First-principles data

In the lab, Ta2O5 (phase not stated) shows an electron affinity of 3.3 eV. a (010)-oriented Ta2O5 surface [Cmmm, orthorhombic] (19.7 Å film) was studied in GGA-PBE, where its electron affinity (EA) equals 4.61 eV. A freestanding sheet of SnPbI6 [R3, rhombohedral] (1 layer) was studied in HSE06@PBE, where its electron affinity (EA) equals 5.15 eV. Within GGA-PBE, a (11-20)-oriented Hg3SeTe2 surface [P3m1, trigonal] (4.5 Å film) is found to have an electron affinity (EA) of 3.53 eV. Within DFT-LDA, a (10-11)-oriented AlGaO3 surface [R-3, rhombohedral] (12.2 Å film) is found to have an electron affinity (EA) of 4.94 eV. A slab cut parallel to the (010) plane of ZnHg2Te3 (about 13 Å thick ({110} on the underlying cubic axes), with Se for the outermost Te) was studied in r2SCAN+D3(BJ)-ATM, where its electron affinity (EA) equals 4.45 eV. Within revPBE, a freestanding sheet of Ga5InSe6 (remark: doubtful) is found to have an electron affinity (EA) of 3.42 eV. Within rVV10, a freestanding sheet of MnPS3 [C2/m, monoclinic] (1 layer) (remark: not the ground state) is found to have an electron affinity (EA) of 5.33 eV. Within PBE+D3, a freestanding sheet of ZnCl2 [P4_2/nmc, tetragonal] (5 layers) is found to have an electron affinity (EA) of 3.77 eV. As measured, Si3N4 (amorphous) has an electron affinity of 2.1 eV. a (0001)-oriented β-Si3N4 surface (7.3 Å film) was studied in GGA-PBEsol, where its electron affinity (EA) equals 3.92 eV. Within GGA-PBEsol, a (100)-oriented SnPbS2 surface [C2/m, monoclinic] (20.6 Å film) is found to have an electron affinity (EA) of 3.83 eV. Within PBE0, a freestanding sheet of tolbachite (CuCl2) [C2/m, monoclinic] (2 layers) is found to have an electron affinity (EA) of 5.17 eV. a (11-20)-oriented In2S3 surface [R-3, rhombohedral] (6.5 Å film) was studied in PBE+D3, where its electron affinity (EA) equals 4.22 eV.